DFT results

[r2SCAN meta-GGA] Rb3Ca2PbF9 in P-3m1: calculated energy band gap = 5.59 eV
[HSE06 hybrid DFT] Li₃Zn₂PtO₆ in C2/m: calculated energy band gap = 0.00 eV
[r2SCAN+rVV10] La3AlCrSe7 in P1: calculated energy band gap = 0.52 eV
[HSE06 hybrid DFT] Ba₂CaCo₂O₆ in R3̄m: calculated energy band gap = 3.54 eV